Al4TaTi [Amm2] by DFT (PBE) (remark: doubtful: it includes the strain energy of another functional's geometry) -> formation energy -0.3 eV per atom
LaYGeI2 [R3m], sheet, 1 layer by revPBE (remark: doubtful: it includes the strain energy of another functional's geometry) -> formation energy -1.3 eV per atom
AlGa4InN6 [P3] by PET-OMAD-S (machine-learned potential) -> formation energy -0.6 eV per atom
AlBNP [P3m1] by DFT (PBE) -> formation energy -0.7 eV per atom